DFT results

Q: What does ωB97M-V/SMD//B3LYP-D4 give for aqueous-phase Si–H scission of SiF₃-H by the HF₂⁻ ion (microsolvated by 3 extra waters, 1 mol/L etchant, associative route) (remark: this method missed its lab check)?
A: The Gibbs energy of the reactant complex relative to the separated reactants (25 °C) is 29.6 kJ/mol, the Gibbs energy of the first intermediate relative to the separated reactants (adduct, 25 °C) is -23.5 kJ/mol, the Gibbs energy of the second transition state relative to the separated reactants (Si-F forms and 2 H transfers, 25 °C) is -4.7 kJ/mol, the Gibbs energy of the second intermediate relative to the separated reactants (adduct, 25 °C) is -15.3 kJ/mol, the Gibbs energy of the third transition state relative to the separated reactants (Si-H breaks and H transfer, 25 °C) is 0.6 kJ/mol and the Gibbs energy of the product complex relative to the separated reactants (25 °C) is -140.8 kJ/mol.

Q: What does DFT (r2SCAN) give for H at an interstitial site in ordered Ga₀.₁₂₅Al₀.₈₇₅N (Cm, No. 8) (ordered phase of the alloy)?
A: The distance from the H atom to its nearest neighbour, N (charge +1) is 1.02 Å and the distance from the H atom to its nearest neighbour, Al (charge -1) is 1.74 Å.

Q: What does DFT (r2SCAN) give for AlN (P6₃mc, No. 186) (wurtzite, [2-1-10] tension at a fixed hydrostatic pressure of 4 GPa, other stress components relaxed, stress and strain relative to the hydrostatic state)?
A: The transverse strain (perpendicular to the load and to [0001], at 15% tensile strain) is -5.5 % and the transverse strain (perpendicular to the load and to [0001], at 16.2% tensile strain) is -5.8 %.

Task: estimate the transition-state theory on rev-vdW-DF2//r²SCAN+rVV10 result for the reaction O-H* + CoCp2 → O-Co(C5H5)* + CpH (first ligand exchange) on hydroxylated α-Al2O3(0001), with 15.3 bridging OH per nm² (1.37 nm² cell) (remark: r2SCAN+rVV10 missed its lab check on barriers; a higher saddle may lie on the way; a lower path may exist; a spin crossing wasn't calculated; its electronic state is in doubt; the path was followed in a higher electronic state).
Answer: log10 of the rate constant of crossing the barrier in s⁻¹ (from the adsorbed state, 100 °C) -21.4, log10 of the rate constant of crossing the barrier in s⁻¹ (from the adsorbed state, 200 °C) -14.2, log10 of the rate constant of crossing the barrier in s⁻¹ (from the adsorbed state, 300 °C) -9.5 and log10 of the rate constant of crossing the barrier in s⁻¹ (from the adsorbed state, 400 °C) -6.2

Q: What does LAK on r²SCAN geometries give for a Zn atom (bonded to 4 O at 1.94 to 2.04 Å) in In-Ga-Zn oxide (amorphous, 2:1:3 metal atomic ratio) (no defects, quench #1) (remark: such values missed their lab check; a learned potential made the glass)?
A: The quadrupole coupling C_Q of ⁶⁷Zn is -21.8 MHz.

Q: What does rev-vdW-DF2 give for a bilayer of MoSSe (Se-Mo-S from the bottom) on MoSe2 midway between AbA BcB and AbA CaC stacking (stacking listed bottom to top, anions in uppercase, layers strained to a common in-plane lattice constant) (remark: not checked against measurements; sensitive to the choice of valence shells)?
A: The energy relative to AbA BcB stacking is 15.76 meV per unit cell and the interlayer spacing between the facing atomic planes is 3.302 Å.

Task: estimate the rev-vdW-DF2 result for atomic C adsorbed on Al/Sc-terminated Al3Sc(111) precovered with 13.8 N per nm² (1.16 nm² cell) (remark: this method missed its lab check on clean surfaces; the surface itself rearranges; the layer rearranges into a higher form than its reference, and a lower one may exist; an adsorbed atom has sunk below the surface; an adsorbed state may be short-lived; the layer has a lower arrangement that the search missed; the layer is metastable).
Answer: formation energy (against CH4(g) and H2(g)) 2.74 eV and change in adsorption energy from the clean surface (positive if weaker) 1.41 eV

Task: estimate the HISS result for the H₂ interstitial in amorphous Ga₂O₃ (vs. gas-phase H₂, Fermi level set to the CB edge) (remark: a learned potential made the glass; not checked against measurements).
Answer: standard deviation over sites beside voids of the formation energy (charge 0, where H2 stays whole) 0.15 eV